compound  symmetry  system  functional  remark  result
Ni5Zn2As  I4/mmm  -  PBEsol  -  average volume per atom 11.3 Å^3/atom
double perovskite LiLa2SbO6 (010) surface  -  11.5 Å thick film  vdW-DF-cx  -  E_vac − E_VBM 5.64 eV
Ta3CN2  P-6m2, no. 187  -  HSE06  -  DOS near EF (about ±0.4 eV) 0.290 states/eV per atom
MgLaIrGe2  I-4m2, no. 119  -  SevenNet-0 (machine-learned potential)  -  elastic stiffness constant C44 29.65 GPa; Poisson's ratio νH in the Hill approximation 0.370; vL (polycrystal) 4.122 km s⁻¹; speed of sound (shear waves, polycrystal) 1.871 km s⁻¹; elastic Debye temperature θD 231.3 K
MoRhPt (110) surface  I4mm, no. 107  7.7 Å thick film  PBEsol  -  surface energy 2.92 J/m^2
RuCo5Al6  Cmmm, no. 65  Ni_Co (site 3 of 3), 20% Ni substitution  HSE06  -  DOS near EF (about ±0.4 eV) 0.205 states/eV per atom
Ca2Ir3ZnGa4  P-4m2, no. 115  Ir_Ca^{×}, relative to the pure elements, supercell of 30 atoms  PBEsol  -  defect formation energy 3.60 eV
SrCoZnP (101) surface  P4/nmm, no. 129  3.5 Å thick film  HSEsol  doubtful  DOS near EF (about ±0.2 eV) 0.322 states/eV per atom
HfGa3  Fmmm  -  r2SCAN  -  reflectance at 589 nm 55.46 %; optical constant n at 589 nm 5.391; k at 589 nm 2.752; optical constant n at 193 nm 1.165; k at 193 nm 2.718
Sc2Cr2CSi2  C2/m, no. 12  -  SevenNet-0 (machine-learned potential)  -  formation enthalpy -0.60 eV/atom
Mo2SiGe3  Cm  (010) surface, 6.5 Å film  LDA  -  DOS near EF (about ±0.2 eV) 0.733 states/eV per atom
IrPtSi  F-43m  Bi substituting for Si, 1 in 8  HSE03  -  DOS near EF (about ±0.4 eV) 0.268 states/eV per atom
cesium hexabromouranate(IV)  Fm-3m, no. 225  (111) face, 6.4 Å thick film  r2SCAN  doubtful  work function Φ 4.44 eV
BaAu3Si  P2_1/m, no. 11  Sn_Si, 1 of 6 replaced  MS-PBEl  -  DOS near EF (about ±0.4 eV) 0.363 states/eV per atom
Rh2ZnSn4  R-3m  (10-11) surface, 11.1 Å film  r2SCAN  -  theoretical band gap Eg 0.00 eV
zirconium germanate  I4_1/amd, no. 141  P_O, 1 of 24 replaced  r2SCAN  -  net spin magnetisation per cell 1 μB; maximum atom-resolved spin moment 0.386 μB